Simulation summary

amorphous In-Zn oxide (In:Zn = 1:3), Zn atom (bonded to 4 O; 2.60 Å from the defect) at interstitial H (charge -1; as H on metal; nearest metals Zn at 1.7 Å, Zn at 1.7 Å, Zn at 2.6 Å, Zn at 2.6 Å and Zn at 2.7 Å) by r2SCAN meta-GGA (remark: such values missed their lab check; a learned potential made the glass; usually not the lowest form at this charge; the sign means little, as η is near 1) -> ⁶⁷Zn quadrupole coupling constant (C_Q) 18.9 MHz, quadrupolar asymmetry 0.96
InGaZnO4 in the amorphous phase, Zn atom (bonded to 4 O; to 5 O without the defect; 3.68 Å from the defect) at an O vacancy (charge +2; the missing O was bonded to 3 In and 1 Zn; nearest metals In at 2.2 Å, In at 2.4 Å, Zn at 2.5 Å, In at 2.5 Å and Zn at 3.1 Å) by r2SCAN meta-GGA (remark: such values missed their lab check; a learned potential made the glass) -> ⁶⁷Zn quadrupole coupling constant (C_Q) 38.6 MHz, quadrupolar asymmetry 0.48
amorphous oxide with a metal composition of In:Ga:Zn = 1:3:6, Zn atom (bonded to 5 O; 2.40 Å from the defect) at interstitial H (charge +1; as a hydroxyl; nearest metals Zn at 2.2 Å, Zn at 2.4 Å, Zn at 2.4 Å, Ga at 2.6 Å and Zn at 2.8 Å) by LAK on r2SCAN geometries (remark: such values missed their lab check; a learned potential made the glass; includes a lasting rearrangement of the glass) -> ⁶⁷Zn quadrupole coupling constant (C_Q) 22.3 MHz
amorphous In-Zn oxide (In:Zn = 1:5), Zn atom (bonded to 4 O; 3.19 Å from the defect) at an O vacancy holding one H (charge +1; as H on metal; the missing O was bonded to 1 In and 3 Zn; nearest metals Zn at 1.9 Å, Zn at 2.0 Å, In at 2.4 Å, Zn at 2.8 Å and Zn at 3.1 Å) by LAK on r2SCAN geometries (remark: such values missed their lab check; a learned potential made the glass) -> ⁶⁷Zn quadrupole coupling constant (C_Q) 16.4 MHz
gallium zinc oxide (amorphous, 1 Ga per 5 Zn), Zn atom (bonded to 4 O; 3.53 Å from the defect) at an O vacancy holding one H (charge -1; as H on metal; the missing O was bonded to 4 Zn; nearest metals Zn at 1.7 Å, Zn at 2.1 Å, Zn at 2.2 Å, Zn at 2.7 Å and Ga at 3.1 Å) by LAK on r2SCAN geometries (remark: such values missed their lab check; a learned potential made the glass; it may ionize in a larger cell; metals trap two of the electrons, and in HSE06 such forms are almost never as stable as charge +1) -> ⁶⁷Zn quadrupole coupling constant (C_Q) -21.3 MHz
amorphous oxide with a metal composition of In:Ga:Zn = 5:1:6, Zn atom (bonded to 5 O; to 4 O without the defect; 2.34 Å from the defect) at an O vacancy holding two H (charge +2; as one H on metal and a hydroxyl; the missing O was bonded to 1 In and 3 Zn; nearest metals Zn at 1.8 Å, In at 2.0 Å, Zn at 2.4 Å, Zn at 2.4 Å and In at 3.6 Å) by HSE06 on r2SCAN geometries (remark: such values missed their lab check; a learned potential made the glass; includes a lasting rearrangement of the glass) -> ⁶⁷Zn quadrupole coupling constant (C_Q) 15.7 MHz
amorphous oxide with a metal composition of In:Ga:Zn = 2:2:1, Zn atom (bonded to 4 O; 3.28 Å from the defect) at interstitial H (charge -1; as H on metal; nearest metals In at 1.8 Å, Ga at 1.9 Å, Zn at 3.3 Å, In at 3.4 Å and In at 3.4 Å) by HSE06 on r2SCAN geometries (remark: such values missed their lab check; a learned potential made the glass; usually not the lowest form at this charge; includes a lasting rearrangement of the glass; the sign means little, as η is near 1) -> ⁶⁷Zn quadrupole coupling constant (C_Q) -22.0 MHz
amorphous oxide with a metal composition of In:Ga:Zn = 5:1:3, Zn atom (bonded to 4 O at 1.91 to 2.10 Å), pristine structure from quench run 3 by LAK on r2SCAN geometries (remark: such values missed their lab check; a learned potential made the glass) -> ⁶⁷Zn quadrupole coupling constant (C_Q) 34.8 MHz
indium zinc oxide (amorphous, 1 In per 1 Zn), Zn atom (bonded to 5 O; 3.86 Å from the defect) at interstitial H (charge -1; as H on metal; nearest metals Zn at 1.7 Å, Zn at 1.8 Å, In at 2.2 Å, Zn at 3.3 Å and Zn at 3.3 Å) by r2SCAN meta-GGA (remark: such values missed their lab check; a learned potential made the glass; usually not the lowest form at this charge; includes a lasting rearrangement of the glass) -> ⁶⁷Zn quadrupole coupling constant (C_Q) -17.9 MHz, quadrupolar asymmetry 0.52
amorphous oxide with a metal composition of In:Ga:Zn = 1:1:4, Zn atom (bonded to 4 O; 3.62 Å from the defect) at interstitial H (charge +1; as a hydroxyl; nearest metals Ga at 2.4 Å, Zn at 2.6 Å, In at 2.6 Å, Ga at 3.1 Å and Ga at 3.5 Å) by HSE06 on r2SCAN geometries (remark: such values missed their lab check; a learned potential made the glass) -> ⁶⁷Zn quadrupole coupling constant (C_Q) 21.7 MHz
gallium zinc oxide (amorphous, 1 Ga per 2 Zn), Zn atom (bonded to 4 O at 1.97 to 2.06 Å), pristine structure from quench run 2 by LAK on r2SCAN geometries (remark: such values missed their lab check; a learned potential made the glass) -> ⁶⁷Zn quadrupole coupling constant (C_Q) 16.9 MHz
gallium zinc oxide (amorphous, 1 Ga per 1 Zn), Zn atom (bonded to 4 O; 2.94 Å from the defect) at an O vacancy holding one H (charge +1; as H on metal; the missing O was bonded to 2 Ga and 2 Zn; nearest metals Ga at 1.8 Å, Zn at 2.0 Å, Ga at 2.5 Å, Zn at 2.7 Å and Zn at 2.9 Å) by LAK on r2SCAN geometries (remark: such values missed their lab check; a learned potential made the glass; the sign means little, as η is near 1) -> ⁶⁷Zn quadrupole coupling constant (C_Q) -31.1 MHz
amorphous oxide with a metal composition of In:Ga:Zn = 4:1:1, Zn atom (bonded to 4 O; 2.80 Å from the defect) at an O vacancy holding one H (charge +1; as H on metal; the missing O was bonded to 3 In and 1 Ga; nearest metals In at 2.2 Å, In at 2.3 Å, Zn at 2.8 Å, In at 2.8 Å and Ga at 3.3 Å) by r2SCAN meta-GGA (remark: such values missed their lab check; a learned potential made the glass) -> ⁶⁷Zn quadrupole coupling constant (C_Q) 40.6 MHz, quadrupolar asymmetry 0.16
amorphous In-Ga-Zn oxide (In:Ga:Zn = 10:1:1), Zn atom (bonded to 4 O; 3.88 Å from the defect) at an O vacancy (charge +2; the missing O was bonded to 3 In; nearest metals In at 1.9 Å, In at 2.2 Å, In at 2.6 Å, In at 3.5 Å and In at 3.7 Å) by HSE06 on r2SCAN geometries (remark: such values missed their lab check; a learned potential made the glass; the structure isn't a minimum in HSE06; includes a lasting rearrangement of the glass) -> ⁶⁷Zn quadrupole coupling constant (C_Q) 23.1 MHz
amorphous In-Ga-Zn oxide (In:Ga:Zn = 2:1:2), Zn atom (bonded to 5 O; 2.95 Å from the defect) at an O vacancy holding one H (charge +1; as H on metal; the missing O was bonded to 2 Ga and 1 Zn; nearest metals Ga at 1.8 Å, Zn at 2.1 Å, Ga at 2.3 Å, Zn at 2.9 Å and In at 3.2 Å) by HSE06 on r2SCAN geometries (remark: such values missed their lab check; a learned potential made the glass) -> ⁶⁷Zn quadrupole coupling constant (C_Q) -18.8 MHz
amorphous In-Ga-Zn oxide (In:Ga:Zn = 1:2:1), Zn atom (bonded to 5 O at 1.96 to 2.27 Å), defect-free, quenched sample 3 by LAK on r2SCAN geometries (remark: such values missed their lab check; a learned potential made the glass; the sign means little, as η is near 1) -> ⁶⁷Zn quadrupole coupling constant (C_Q) 16.7 MHz
amorphous oxide with a metal composition of In:Ga:Zn = 2:1:1, Zn atom (bonded to 4 O at 1.92 to 2.11 Å), pristine structure from quench run 7 by LAK on r2SCAN geometries (remark: such values missed their lab check; a learned potential made the glass) -> ⁶⁷Zn quadrupole coupling constant (C_Q) 22.7 MHz
amorphous oxide with a metal composition of In:Ga:Zn = 4:2:3, Zn atom (bonded to 4 O; 3.74 Å from the defect) at interstitial H (charge -1; as a hydroxyl; nearest metals In at 2.4 Å, In at 2.5 Å, Ga at 2.9 Å, Ga at 2.9 Å and In at 3.1 Å) by HSE06 on r2SCAN geometries (remark: such values missed their lab check; a learned potential made the glass; it may ionize in a larger cell; metals trap two of the electrons, and in HSE06 such forms are almost never as stable as charge +1; includes a lasting rearrangement of the glass) -> ⁶⁷Zn quadrupole coupling constant (C_Q) -25.3 MHz
amorphous In-Ga-Zn oxide (In:Ga:Zn = 2:1:3), Zn atom (neighbours O at 2.00, 2.01 and 2.08 Å; H at 1.58 Å; nearest metal Zn at 3.08 Å; 1.58 Å from the defect) at interstitial H (charge -1; as H on metal; nearest metals Zn at 1.6 Å, Zn at 1.9 Å, Zn at 2.8 Å, Zn at 3.0 Å and In at 3.1 Å) by HSE06 on r2SCAN geometries (remark: such values missed their lab check; a learned potential made the glass; the structure isn't a minimum in HSE06; usually not the lowest form at this charge; the sign means little, as η is near 1) -> ⁶⁷Zn quadrupole coupling constant (C_Q) 16.8 MHz, quadrupolar asymmetry 0.96
amorphous oxide with a metal composition of In:Ga:Zn = 1:1:2, Zn atom (bonded to 4 O; 3.04 Å from the defect) at interstitial H (charge -1; as H on metal; nearest metals In at 1.8 Å, In at 2.0 Å, In at 2.9 Å, Zn at 3.0 Å and Zn at 3.0 Å) by HSE06 on r2SCAN geometries (remark: such values missed their lab check; a learned potential made the glass; usually not the lowest form at this charge; includes a lasting rearrangement of the glass) -> ⁶⁷Zn quadrupole coupling constant (C_Q) 29.6 MHz
gallium zinc oxide (amorphous, 2 Ga per 1 Zn), Zn atom (neighbours O at 1.91, 1.93, 2.06 and 2.11 Å; nearest metal Zn at 2.74 Å; 3.86 Å from the defect) at an O vacancy (charge +2; the missing O was bonded to 1 Ga and 2 Zn; nearest metals Ga at 1.9 Å, Zn at 2.9 Å, Ga at 2.9 Å, Zn at 3.0 Å and Zn at 3.1 Å) by LAK on r2SCAN geometries (remark: such values missed their lab check; a learned potential made the glass) -> ⁶⁷Zn quadrupole coupling constant (C_Q) -24.6 MHz, quadrupolar asymmetry 0.41